Simulation summary

Within r2SCAN+rVV10, a surface O atom (bonded to 3 Ir, and to Ti of the adsorbate; 0.1 Å above the adsorbate-free surface's top heavy atom) beside intact adsorbed TiCl4 on Ir(111), with a quarter layer of O in fcc hollows (2×2) (coverage 0.98 per nm²) is found to have a minimum O–Ir bond length of 2.10 Å, a longest O–Ir bond length of 2.14 Å and an O–Ti(ads) bond length of 1.97 Å.